Compound; Symmetry; System; Method; Remark; Result
Al₇BN₈; Cm, no. 8; substitutional Zr on the Al site (Zr_{Al}), an ordered alloy, on the 4b site with 4 N neighbours at a mean 1.90 Å; hybrid DFT (HSE06); "a further charge may be stable; this method missed its lab check"; q_max (stable charge states) 1 e
dissociation of adsorbed Ru(C₂H₄)Cl₃ into adsorbed RuCl₃ and C₂H₄ on the Al-terminated RuAl(100) surface; -; -; harmonic transition-state theory on RPBE//rev-vdW-DF2; the program warned about an electronic state; "log10(kf/s⁻¹) at 200 °C 0.3; log10(kf/s⁻¹) at 300 °C 2.8; log10(kf/s⁻¹) at 400 °C 4.5"
zero-bias MIM junction of FE Hf₀.₅Zr₀.₅O₂(001) (Pca2_1) with Mo(110) on both sides; -; 8 cation planes thick, ordered alloy, bcc Mo strained to fit the film, abrupt single-domain model, polarization counted from cubic fluorite, with 1/6 O added for each outermost cation at its top interface, polarized toward the top interface, at the interface that the polarization points toward; r2SCAN+rVV10; not checked against measurements; "out-of-plane separation Δz between the film's outermost cations and the electrode's terminating plane 2.62 Å; buckling Δz of the first electrode plane 0.30 Å; Bader charge summed over the near half of the electrode, per interface area 1.31 e/nm²; avg. Bader charge, outermost film O -1.27 e; max. height of film O above the film's terminating cation layer 1.00 Å"
bare Ru(0001) versus methylated amorphous SiO2 (a model of SiOCH), with 2.8 Si-CH3 and 1.4 OH per nm²; -; "initial uptake of tricarbonyl(trimethylenemethane)ruthenium after the inhibitor benzenethiol (100 Pa; a layer with a one-molecule gap in each cell wherever it stays), precursor at 10 Pa"; transition-state theory on r2SCAN+rVV10 (no better than guessing on published processes); "this method missed its lab check on sticking probabilities; first steps on ideal surfaces, not a film's selectivity; one patch of a glass that a learned potential made; the limits are for a further step that takes 1 s or no time; the slab may have a lower form; this approach missed its lab check on selectivity; uptake on Ru(0001) may be too high; uptake on SiOCH may be too low"; "lower limit of the common logarithm of the Ru(0001)-to-SiOCH uptake-rate ratio at 250 °C 9.7; lower limit of the common logarithm of the Ru(0001)-to-SiOCH uptake-rate ratio at 350 °C 8.9; upper limit of log10(R_Ru(0001)/R_SiOCH) for uptake at 250 °C 11.1; upper limit of log10(R_Ru(0001)/R_SiOCH) for uptake at 350 °C 12.2"
the aqueous equilibrium [Si(C3H2O4)(C3H3O4)(OH)(H2O)2] ⇌ [Si(C3H2O4)2(OH)(H2O)]⁻ + H2O + H⁺; -; ligand, in any protonation state: malonate; r2SCAN-D4/SMD//B3LYP-D4 with 12 explicit outer waters; "the same calculation in ωB97M-V/SMD missed its lab check; the method's mean absolute error on like measurements is 2.6 log units"; acidity constant pK_a at 25 °C -4.3
gaseous PbF2; -; -; PBE0-D3(BJ); -; "central-atom-to-ligand Pb-F distance 2.036 Å; q_IAO of the central Pb 1.24 e; central-atom Pb charge from Bader charge analysis 1.44 e"
a-HfO₂ with OH coverage of 6.7 nm⁻²; -; "C atom (bonded to H and 2 C; one of 5 alike) of intact adsorbed PhSH, coverage 0.84 per nm²"; PBEsol ΔSCF on r2SCAN+rVV10 geometries; "its lab check passed, but had no case like this; one small patch, and a learned potential made the glass"; C 1s XPS binding energy referred to the vacuum level of the surface before adsorption and calibrated to a single measured peak 289.59 eV
4H-carborundum; P6₃mc, no. 186; substitutional La on the C site (La_{C}), on the 2b site with 4 Si neighbours at a mean 1.88 Å; hybrid DFT (HSE06); "a further charge may be stable; not checked against measurements"; lower end of the stable charge-state range -1 e
the gas-phase reaction SiH3Me → SiH2Me + H; -; -; CCSD(T)//PBE0-D3(BJ); -; bond dissociation enthalpy at 298 K 387.6 kJ mol⁻¹
GaN (gallium(III) nitride); -; substitutional Sc on the Ga site (Sc_{Ga}), neutral; DFT (r2SCAN); -; off-center displacement of Sc 0.04 Å
p(2×2) asymmetric-dimer reconstruction of clean Si(100); -; "surface Si atom (bonded to 3 Si, and to O of the adsorbate; 0.5 Å below the adsorbate-free surface's top heavy atom) beside intact adsorbed Cr(CO)6, coverage 0.85 per nm²"; r2SCAN ΔSCF on r2SCAN+rVV10 geometries; its lab check passed, but had no case like this; "Si 2p3/2 XPS binding energy referred to the vacuum level of the surface before adsorption and calibrated to a single measured peak 104.92 eV; Si 2p3/2 binding energy shift relative to the substrate peak 0.68 eV; ΔBE_initial(Si 2p3/2) vs. substrate peak 0.57 eV; core-hole screening contribution to the Si 2p3/2 BE shift relative to the substrate signal 0.11 eV"
Al₂La₂I; P6₃/mmc, no. 194; r2SCAN structure; PBEsol + Boltzmann transport with a constant mean free path; "not checked against measurements; without dispersion, so weakly bound layers or chains may lie too far apart"; "transverse Lorentz-force magnetoresistance Δρ/ρ (mean over three axes, B × MFP = 100 T nm) 0.54 %; transverse Lorentz-force magnetoresistance Δρ/ρ (mean over three axes, B × MFP = 1000 T nm) 31 %; three-axis-averaged longitudinal orbital magnetoresistance at Bλ = 100 T·nm 0.38 %; three-axis-averaged longitudinal orbital magnetoresistance at Bλ = 1000 T·nm 11 %"
clean AlAs(110); -; reaction Te (adatom) + As (top layer) → Te (top layer) + As (adatom) (an adatom's exchange into the top layer), 1.36 nm² cell; RPBE//r2SCAN+rVV10; "not checked against measurements; a spin crossing wasn't calculated; its electronic state is in doubt"; "barrier height 1.15 eV; ΔE‡_rev 1.13 eV"
elementary step COOH* + * → CO₂* + H* on Al₃Ta(110) with Al termination; -; -; harmonic transition-state theory on rev-vdW-DF2; "this method missed its lab check on barriers; further bonds break past the saddle"; "log10(kf/s⁻¹) at 200 °C 5.2; log10(kf/s⁻¹) at 300 °C 6.4; log10(kf/s⁻¹) at 400 °C 7.4; log10 of the reverse rate coefficient in s⁻¹ per surface site at 300 °C, for unit coverages of the reacting species 4.5"
reaction CH2NCH* → CH2N* + CH* on Mo/Si-terminated tetragonal MoSi2(110); -; -; harmonic transition-state theory on optB88-vdW//rev-vdW-DF2; the same calculation in rev-vdW-DF2 missed its lab check on barriers; "log10(kf/s⁻¹) at 200 °C 4.5; log10(kf/s⁻¹) at 300 °C 6.1; log10(kf/s⁻¹) at 400 °C 7.2; log10 of the reverse rate coefficient in s⁻¹ per surface site at 300 °C, for unit coverages of the reacting species -6.0"
θ-aluminium oxide; -; vacant Al site (Va_{Al}), charge -2, spin 1/2, on the Al site with 4 O at a mean 1.77 Å, about Cs symmetry, nucleus: Al with 6 O at 1.85 to 2.02 Å, 1.9 Å from the atom with the most spin, mean of 2 alike; hybrid DFT (HSE06); -; "²⁷Al CQ 3.58 MHz; η_EFG 0.36; net unpaired spin inside the atomic Voronoi polyhedron -0.005 electrons; site-projected net spin of s character (PAW sphere) -0.003 electrons; p-orbital spin population in the atom's PAW sphere -0.005 electrons; integrated d spin density inside the atomic PAW sphere -0.001 electrons"
N/Ti-terminated TiN(100) with adsorbed Ti(HCl)(NH₂)Cl₃; -; -; rev-vdW-DF2; -; "shortest interfacial Ti–N bond, adsorbate Ti to surface N 1.97 Å; shortest adsorbate-surface Ti-Ti bond length 2.96 Å; shortest interfacial Cl–Ti bond, adsorbate Cl to surface Ti 2.51 Å; shortest interfacial N–Ti bond, adsorbate N to surface Ti 2.15 Å; maximum Ti-Cl bond length within the adsorbate 2.96 Å; Cl–H bond distance in the adsorbate 1.30 Å"
gas-phase dissociative electron attachment e⁻ + Te(OH)(OEt) → Te(OH)⁻ + OEt; -; -; CCSD(T)//ωB97X-D3(BJ); "not checked against measurements; a structure keeps a stray imaginary mode"; Eth (thermochemical, 0 K) 0.65 eV
a-InGaZnO₄ with OH coverage of 6.9 nm⁻²; -; "N atom (bonded to 2 C and Sn, and to Ga of the surface; one of 2 alike) of intact adsorbed Sn(NMe2)4, coverage 0.86 per nm²"; PBEsol ΔSCF on r2SCAN+rVV10 geometries; "not checked against measurements; one small patch, and a learned potential made the glass; the surface is metastable, as it has a lower form; at best metastable, as a reacted form is lower"; XPS chemical shift of N 1s relative to nitrogen bonded to 2 C and Sn in gaseous tetrakis(dimethylamino)tin 0.32 eV
the aqueous reaction HF + H16Si10 (SMILES [SiH2]1[SiH]2[SiH2][SiH]3[SiH2][SiH]1[SiH2][SiH]([SiH2]2)[SiH2]3) → H15FSi10 (SMILES F[SiH]1[SiH]2[SiH2][SiH]3[SiH2][SiH]([SiH2]2)[SiH2][SiH]1[SiH2]3) + H2; -; undissociated molecules at 1 mol/L in pure water, no explicit solvent; DLPNO-CCSD(T)/CBS//B3LYP-D4 plus ωB97M-V/SMD solvation; "checked against only a few measurements; the continuum hydrates HF too weakly"; ΔrG(25 °C) -71.6 kJ mol⁻¹
amorphous indium gallium zinc oxide with an atomic ratio of In:Ga:Zn = 1:3:6; -; "O atom (bonded to 1 In and 3 Zn; 3.42 Å from the defect) at an O vacancy (charge 0; the missing O was bonded to 1 In, 1 Ga and 2 Zn; nearest metals Ga at 1.7 Å, Zn at 1.7 Å, Zn at 1.9 Å, In at 2.8 Å and Ga at 3.5 Å)"; HSE06 on r2SCAN geometries; "such values missed their lab check; a learned potential made the glass"; NQCC C_Q for ¹⁷O 3.82 MHz
isolated neutral C–Na atom pair; -; lowest electronic state found, spin-unrestricted; scalar-relativistic r2SCAN; -; "Nα − Nβ at R = 0.07 Å 1; Nα − Nβ at R = 0.1 Å 1; Nα − Nβ at R = 0.125 Å 1; Nα − Nβ at R = 0.15 Å 1; Nα − Nβ at R = 0.2 Å 1; Nα − Nβ at R = 0.25 Å 3"
reaction Rh(CH3NC(CH2)NCH3)* → Rh* + CH3NC(CH2)NCH3* on Si-terminated MnP-type RhSi(011) (axes b < a < c); -; -; optB88-vdW//rev-vdW-DF2; this method puts whole depositions too far uphill; energy change of the surface reaction, each species adsorbed on its own 0.75 eV
S-substituted InP (F-43m, P-site dopant fraction 6.25%, dopant concentration 1.2×10²¹ cm⁻³); -; periodic array of neutral dopants, at the undoped r2SCAN+rVV10 lattice, no spin-orbit coupling; TASK on r2SCAN geometries; "not checked against measurements; the sampled k-points may miss some valleys"; εF − εc for the undoped host with a jellium background at matched electron concentration 0.865 eV
Nb adatom on free-standing 1H-MoS₂ monolayer with a θ = 21.8° 5-7 tilt GB featuring S-S bonds; -; where it lands; r2SCAN+rVV10; -; "Bader partial charge of niobium 1.52 e; Hirshfeld magnetic moment of Nb 0.00 Bohr magnetons; total magnetic moment 1 Bohr magnetons; distance of closest approach between Nb and S atoms 2.38 Å; distance of closest approach between Nb and Mo atoms 2.58 Å"
Ir (iridium); Fm-3m, no. 225; Cl at a vacancy trap site, Cl next to 9 Ir, including the vacancy's formation, Cl taken from HCl with release of H2; r2SCAN+rVV10 on rescaled r2SCAN geometries; not checked against measurements; "dissolution energy neglecting zero-point vibrations 5.25 eV; heat of solution with the ZPE correction calculated in r2SCAN 5.24 eV"
aqueous oxidation of the Si-Si bond of Si(OSiH3)(SiH3)2-SiH3 (a cluster model of silicon under its native oxide) by H2O2; -; 3 further explicit waters, etchant at 1 mol/L, multistep oxidation; LC-ωPBE-D3(BJ)/SMD//B3LYP-D4; "this method missed its lab check; in ωB97M-V/SMD it lies below a neighboring minimum, so is no barrier from that side"; Gibbs free energy of the first transition state (Si-O bond formation and 2 H transfers) relative to the separated reactants at 25 °C 84.0 kJ mol⁻¹
monoclinic (P21/c) Hf0.5Zr0.5O2 with Si on 3.12% of the cation sites and uncompensated vacancies on 3.12% of the O sites; -; stress-free, one quasi-random Zr16Hf15SiO62 cell; r2SCAN+rVV10; not checked against measurements; calculated energy gap (counting any defect levels) 0.98 eV
O vacancy near the interface of Hf₀.₅Zr₀.₅O₂ on SiO₂ on Si(001); -; 0.1 Å into the amorphous Hf0.5Zr0.5O2 from interface 2, the first interface of SiO2 with Hf0.5Zr0.5O2, total charge 0, reaction: the O vacancy + H2 → 2 H on its cations; DFT (r2SCAN); "one path at one site in one model; not checked against measurements"; "Ea,fwd 0.13 eV; energy of the transition state relative to the final state 1.82 eV; EFS − EIS -1.69 eV"
added Zn atom in a-ZrO₂; -; charge 0, mean over cells' lowest sites; r2SCAN+rVV10 on r2SCAN geometries; "not checked against measurements; a learned potential made the glass; charge or spin leaves the guest in some cells"; "formation energy in the Zn-rich limit (bulk Zn reference) 1.32 eV; E_sol (ref. free Zn atom) -0.36 eV"
Al-substituted InGaZnO₄ (R3m, 11.1% of the Zn sublattice, 1.4×10²¹ cm⁻³); -; crystal with Ga and Zn in separate layers, periodic array of neutral dopants, at the undoped r2SCAN lattice, no spin-orbit coupling; DFT (r2SCAN); not checked against measurements; number of free electrons per dopant atom 1
amorphous In-Ga-Zn oxide (In:Ga:Zn = 4:1:1); -; "O atom (bonded to 2 In and 2 Zn; 2.85 Å from the defect) at an O vacancy holding one H (charge -1; as H on metal; the missing O was bonded to 3 In and 1 Zn; nearest metals Ga at 1.7 Å, In at 1.7 Å, In at 2.5 Å, In at 2.9 Å and Zn at 3.2 Å)"; DFT (r2SCAN); "such values missed their lab check; a learned potential made the glass; metals trap two of the electrons, and in HSE06 such forms are almost never as stable as charge +1"; "NQCC C_Q for ¹⁷O 1.91 MHz; quadrupolar asymmetry 0.63"